Simulation summary

| crystal | space group | system | theory | remark | result |
|---|---|---|---|---|---|
| the gas-phase reaction Te(OMe)2 + H2O → Te(OH)(OMe) + MeOH | - | - | transition-state theory on PBE0-D3(BJ) | not checked against measurements; the barrier from the reactants' complex may be much higher | log10(k<sub>obs</sub>/s⁻¹) under pseudo-first-order conditions, 100 Pa co-reactant, 200 °C -2.9; log10(k<sub>obs</sub>/s⁻¹) under pseudo-first-order conditions, 100 Pa co-reactant, 300 °C -2.0; log10(k<sub>obs</sub>/s⁻¹) under pseudo-first-order conditions, 100 Pa co-reactant, 400 °C -1.4 |
| MFM capacitor at 0 V (ferroelectric: tetragonal P4mm PbTiO<sub>3</sub> (001), both electrodes: Pt (001)) | - | 16 cation planes thick, ending in TiO2 below and PbO above, fcc Pt strained to fit the film, abrupt single-domain model | r²SCAN+rVV10 | not checked against measurements | energy of the up-polarized state relative to the down-polarized state -1.07 J/m^2; top-electrode voltage that equalises the energies of the two polarisation states (to first order) 0.65 V |
| gas-phase reaction ZnHI → Zn + HI | - | - | PBE0-D3(BJ) | not checked against measurements | heat of reaction at 298 K (ΔH, negative if exothermic) 135.6 kJ mol⁻¹; ΔS of reaction at T = 298 K and p = 1 bar 103 J/(mol K) |
| clean (110) facet of W | - | reaction [C2H6N]* + HfCp(OMe)3 → OMe* + [C2H6N]Hf(C5H5)(OMe)2 (HfCp(OMe)3 = (cyclopentadienyl)trimethoxohafnium) at a full inhibitor layer of bis(dimethylamino)dimethylsilane (bound by SiMe2(NMe2)2 → SiC4H12N* + C2H6N*; 1.3 per nm²), at a gas pressure of 10 Pa, in a 1.48 nm² simulation cell | transition-state theory on optB88-vdW//r²SCAN+rVV10 | not checked against measurements; a structure isn't fully relaxed; from a constrained structure, not a true saddle; with estimated vibrations | log10 of the net rate per site in s⁻¹ at 150 °C, ignoring competing reactions -17.9; log10 of the net rate per site in s⁻¹ at 250 °C, ignoring competing reactions -15.9; log10 of the net rate per site in s⁻¹ at 350 °C, ignoring competing reactions -14.5 |
| amorphous HfO<sub>2</sub> with 6.7 OH/nm² | - | reaction C5H13O3Si* + H* → C5H14O3Si at a full inhibitor layer of trimethoxy(propyl)silane (bound by Si(nPr)(OMe)3 + H* → SiC5H13O2* + CH4O; 2.5 per nm²), in-plane cell area 1.19 nm² | optB88-vdW//r²SCAN+rVV10 | r2SCAN+rVV10 missed its lab check on layers' densities and losses; a higher saddle may lie on the way; one patch of a glass that a learned potential made | activation energy 1.10 eV |
| gas-phase ion-pair formation e⁻ + InH2(NMe2) → InH(NMe2)⁺ + H⁻ + e⁻ | - | - | PBE0-D3(BJ)//ωB97X-D3(BJ) | not checked against measurements | minimum energy thermochemically required for the reaction at 0 K 8.82 eV |
| 4H-SiC | P63mc | F on C's site next to N on C's site, 4H polytype, charge +1, spin 1/2, on the hexagonal site of C and the quasi-cubic site of C, about C1 symmetry, nucleus: Si with 3 C at 1.86 to 1.90 Å, with the most spin | DD-PBE0 on HSE06 geometries | this charge is never the stable one; the isotropic part lacks core polarization | isotropic part of the ²⁹Si hyperfine tensor -380 MHz; ²⁹Si anisotropic hyperfine parameter b (with A∥ = a + 2b) -51.2 MHz |
| a free-standing (101) film of 5 cation layers cut from tetragonal (P42/nmc) ZrO2 | - | indexed on a 3.6 × 3.6 × 5.2 Å cell, with 1 × (O replaced by 2 F) on each face per 45 Å² cell | r²SCAN+rVV10 | not checked against measurements | mean cation–fluorine bond length for 1-fold coordinated surface fluorine 1.90 Å; mean net atomic charge from Bader analysis for surface fluorine bound to 1 cation -0.68 e; ⟨d<sub>M</sub>–F⟩ for surface μ_2-F 2.25 Å; mean net Bader charge of surface F coordinated to 2 metal atoms -0.79 e; ⟨d<sub>M</sub>–O⟩ for surface μ_3-O 2.17 Å; mean net Bader charge of surface O coordinated to 3 metal atoms -1.33 e |
| the reaction TiNBr* → TiBr* + N* on N/Ti-terminated TiN(100) | - | - | RPBE//rev-vdW-DF2 | the saddle has no imaginary mode on a rigid slab | activation barrier relative to the adsorbed reactant 3.29 eV |
| CH<sub>3</sub>CH<sub>2</sub>CH<sub>2</sub>C* → CH<sub>3</sub>CH<sub>2</sub>CHC* + H* on Al/Ir-terminated IrAl(110) | - | - | harmonic transition-state theory on optB88-vdW//rev-vdW-DF2 | the same calculation in rev-vdW-DF2 missed its lab check on barriers | log₁₀ of the forward rate constant k<sub>f</sub> (s⁻¹) at 200 °C 6.2; log₁₀ of the forward rate constant k<sub>f</sub> (s⁻¹) at 300 °C 7.3; log₁₀ of the forward rate constant k<sub>f</sub> (s⁻¹) at 400 °C 8.1; log10(k<sub>rev</sub>/s⁻¹) at 300 °C, per site at unit coverages 4.6 |
| alpha-germanium selenide | - | Cl<sub>i</sub> | r²SCAN+rVV10 | the guest may have taken a host atom's site; this charge state isn't settled | nearest-neighbor Cl-Ge distance (charge state +3) 2.48 Å; nearest-neighbor Cl-Ge distance (charge state +1) 2.47 Å |
| Br adsorbed on clean RuAl(110), coverage 16.0 nm⁻² | - | removal of one surface atom as RuBr4(g), 1.00 nm² slab cell | RPBE//r²SCAN+rVV10 | not checked against measurements; a rebuilt layer, which a real surface needn't reach; an upper bound; r2SCAN+rVV10's magnetism here may be an artefact | removal energy of the most easily removed site found, with surface species providing any ligands 0.65 eV |
| the reaction HCN* → CN* + H* on Si-terminated CoSi2(111) | - | - | harmonic transition-state theory on rev-vdW-DF2 | this method missed its lab check on barriers | log₁₀ of the forward rate constant k<sub>f</sub> (s⁻¹) at 200 °C 2.0; log₁₀ of the forward rate constant k<sub>f</sub> (s⁻¹) at 300 °C 4.0; log₁₀ of the forward rate constant k<sub>f</sub> (s⁻¹) at 400 °C 5.4; log10(k<sub>rev</sub>/s⁻¹) at 300 °C, per site at unit coverages 5.2; reactive sticking coefficient at 300 °C (log10) -1.7 |
| amorphous In-Zn-O with In:Zn = 1:3 | - | O atom (bonded to 2 In and 2 Zn at 1.92 to 2.18 Å) (the higher in coupling of 2 such), sample 1, generated by quenching, no defect introduced | LAK on r²SCAN geometries | such values missed their lab check; a learned potential made the glass | oxygen-17 quadrupolar coupling C_Q 1.57 MHz |
| amorphous Ta<sub>2</sub>O<sub>5</sub> with 4.7 OH/nm² | - | reaction O-H* + MoO2Cl2 → O-MoO2Cl* + HCl at a full inhibitor layer of (dimethylamino)trimethylsilane (bound by SiMe3(NMe2) + H* → SiC3H9* + C2H7N; 3.9 per nm²), less one molecule per cell,, at a gas pressure of 10 Pa, in a 1.27 nm² simulation cell | transition-state theory on rev-vdW-DF2//r²SCAN+rVV10 | not checked against measurements; one patch of a glass that a learned potential made; the slab has a lower form; with estimated vibrations | log10 of the net rate per site in s⁻¹ at 250 °C, ignoring competing reactions -2.5; log10 of the net rate per site in s⁻¹ at 400 °C, ignoring competing reactions -2.1; log10 of the net rate per site in s⁻¹ at 550 °C, ignoring competing reactions -1.7 |
| Ta(CH<sub>3</sub>C(CH<sub>2</sub>)CH<sub>3</sub>)(CH<sub>3</sub>)<sub>3</sub>Cl adsorbate on the Al-terminated Al<sub>3</sub>Ta(110) slab | - | - | rev-vdW-DF2 | - | nearest-neighbour Ta_ads–Al_surf distance 2.78 Å; nearest-neighbour C_ads–Al_surf distance 2.06 Å; nearest-neighbour H_ads–Al_surf distance 2.00 Å; nearest-neighbour Cl_ads–Al_surf distance 2.30 Å; longest intra-adsorbate Ta-C bond length 2.57 Å; tantalum–hydrogen bond length in the adsorbate 2.15 Å |
| one Ni atom on free-standing pristine monolayer 1H-MoS2, at 6% biaxial tension | - | at the transition state for passing through | r²SCAN+rVV10 | - | distance of the atom from the monolayer mid-plane 0.00 Å; net Bader charge of Ni 0.23 e; site-projected moment of Ni (Hirshfeld scheme) 0.00 Bohr magnetons; N↑ − N↓ 0 Bohr magnetons; d<sub>min</sub>(Ni–Mo) 2.28 Å; d<sub>min</sub>(Ni–S) 2.47 Å |
| bare Pt(111) | - | one impact of a neutral 4 eV Xe atom, incident at 45° from the normal, on a line that passes 0.44 Å from Pt at the top and 1.89 Å from Pt at the top, slab at 0 K, depths below the host's highest atom, negative above it | r²SCAN molecular dynamics | one trajectory, not a mean | projectile depth d(t = 167.4 fs) -2.02 Å; projectile depth d(t = 173.4 fs) -2.04 Å; projectile depth d(t = 245.4 fs) -2.77 Å; projectile depth d(t = 281.4 fs) -3.22 Å; projectile depth d(t = 317.4 fs) -3.67 Å; projectile depth d(t = 389.4 fs) -4.56 Å |
| BF(NH<sub>2</sub>)⁻ formation through loss of neutral NH<sub>2</sub> in DEA to gaseous BF(NH<sub>2</sub>)<sub>2</sub> | - | - | ωB97M-V//ωB97X-D3(BJ) | not checked against measurements | minimum energy thermochemically required for the reaction at 0 K 5.15 eV |
| orthorhombic nickel monosilicide (NiSi) | No. 59 | (010) top surface, current along [100], single crystal, fully diffuse surfaces, setting with a < b | r²SCAN + a Boltzmann size-effect model | not checked against measurements; its bulk resistivity comes from a calculation that missed its lab check | film resistivity ρ at t = 5 nm, T = 295 K 23.5 μΩ·cm; film resistivity ρ at t = 10 nm, T = 295 K 17.8 μΩ·cm; film resistivity ρ at t = 20 nm, T = 295 K 14.5 μΩ·cm |
| strontium–niobium neutral-atom pair in isolation | - | energetically lowest electronic state obtained | scalar-relativistic r²SCAN | - | energy separation of the two lowest-lying electronic configurations found at an internuclear distance of 0.5 Å 0.65 eV; energy separation of the two lowest-lying electronic configurations found at an internuclear distance of 0.6 Å 0.82 eV; energy separation of the two lowest-lying electronic configurations found at an internuclear distance of 0.7 Å 0.44 eV; energy separation of the two lowest-lying electronic configurations found at an internuclear distance of 0.8 Å 0.28 eV; energy separation of the two lowest-lying electronic configurations found at an internuclear distance of 0.9 Å 0.02 eV; energy separation of the two lowest-lying electronic configurations found at an internuclear distance of 1 Å 0.47 eV |
| amorphous SiO<sub>2</sub> with 4.1 OH/nm² | - | reaction O-H* + CoCp2 → O-Co(C5H5)* + CpH (CoCp2 = bis(cyclopentadienyl)cobalt), in-plane cell area 1.45 nm² | optB88-vdW//r²SCAN+rVV10 | not checked against measurements; its electronic state is in doubt; one patch of a glass that a learned potential made; other bonds change too; the slab has a lower form | overall reaction energy, separated reactants to separated products 0.67 eV; desorption energy of the gaseous by-product 1.55 eV |
| GaAs(100)-(2×2), ending in As-S pairs | - | surface Ga atom (bonded to 3 As and S; 1.5 Å below the surface's top heavy atom; one of 8 alike) | r²SCAN ΔSCF on r²SCAN+rVV10 geometries | its lab check passed, but had no case like this | Ga 2p3/2 BE shift from the substrate signal 0.18 eV; initial-state contribution to the substrate-referenced gallium 2p3/2 binding-energy shift -0.01 eV; final-state contribution to the Ga 2p3/2 core-level shift relative to the substrate peak 0.19 eV |
| Ge-doped polar orthorhombic ZrO<sub>2</sub> (Pca2₁) with Ge on 6.25% of cation sites | - | lattice-matched to the polar phase's (111) plane under +1% biaxial strain, own minimum-energy orientation, cation disorder from a single Zr<sub>30</sub>Ge<sub>2</sub>O<sub>64</sub> SQS | LDA | not checked against measurements | energy difference from the polar Pca2_1 film, E − E<sub>film</sub>(Pca2_1) 0.0 meV per formula unit |